Computed values

formula; space group; theory; remark; net spin moment [Bohr magnetons per atom]
KTaSeF₄; Cc; r2SCAN+rVV10; -; 0.00
NdTiO₂N; P2₁2₁2₁; r²SCAN; 4f moments left out; 0.00
rhenium osmium boride (ReOsB₄); P6̄m2; GGA-PBE; -; 0.00
TeO₂; P3₂21; r²SCAN; -; 0.00